Computed values

Q: What does r²SCAN give for Zr<sub>2</sub>AgNi<sub>3</sub>In<sub>2</sub> in P-4m2 (-3% uniaxial strain along [001])?
A: The volume is 16.3 Å³ per atom.

Q: What does GGA-PBEsol give for MAX-phase Zr<sub>2</sub>InN (+0.8% biaxial strain in the (0001) plane)?
A: The volume is 17.2 Å³ per atom.

Q: What does r²SCAN give for Ir<sub>2</sub>CuAl<sub>4</sub> in R-3m?
A: The volume is 14.6 Å³ per atom.

Task: estimate the GGA-PBEsol result for WCr<sub>4</sub>Mo<sub>2</sub> in R-3m.
Answer: volume 13.1 Å³ per atom